Computed values

Calculations on AlP in No. 187 with PBEsol yield an atomic volume of 16.4 A^3/atom.
With MACE-MPA-0 (machine-learned potential), we obtain for ordered Mg0.2Hg0.8O in No. 160 (remark: without LO-TO splitting) a highest phonon wavenumber at q = 0 (without LO–TO splitting) of 543 cm-1.
Calculations on AgCu11Al4 in No. 115 (under biaxial strain of +1% in the (001) plane) with PBE yield a cell length a of 3.726 Å, a c of 15.06 Å, a D_calc of 7.263 g/cm³, a mean NN distance of 2.617 Å, a minimum first-shell distance around Cu of 2.610 Å and a maximum first-shell bond length around copper of 2.750 Å.
With PBE+D3(BJ), we obtain for Al2B3N5 in No. 5 (under biaxial strain of +1.5% in the (001) plane) a computed energy band gap of 3.37 eV.
Calculations on PtPdSi in No. 189 with LDA yield a computed energy band gap of 0.00 eV.
With r²SCAN+SOC, we obtain for V2CSi in No. 59 (under an applied pressure of 3 GPa) an atomic volume of 11.6 A^3/atom.
Calculations on PbSi5C3Ge3 in P3m1 with PBE yield a formation energy per atom of 0.49 eV per atom.
Calculations on CV2 in No. 164 (under biaxial strain of +0.75% in the (0001) plane) with GFN1-xTB (tight binding) (remark: without LO-TO splitting) yield a highest phonon wavenumber at q = 0 (without LO–TO splitting) of 413 cm-1.
With MS2, we obtain for a sheet of PbSnGeSe4 (remark: doubtful) an electron work function of 5.73 eV.
Calculations on LaEuO3 in No. 156 with LDA yield a maximum local spin moment of 6.093 μ_B.
With PBE, we obtain for BaCoGe in No. 198 an atomic volume of 23.9 A^3/atom.
With LDA, we obtain for Ba6ZrSnO2 in No. 123 (uniaxial strain ε = +3% along [001]) a cell length a of 5.303 Å, a c of 11.13 Å, a D_calc of 5.657 g/cm³, a mean NN distance of 2.897 Å, a minimum first-shell distance around Ba of 2.652 Å and a maximum first-shell bond length around barium of 2.882 Å.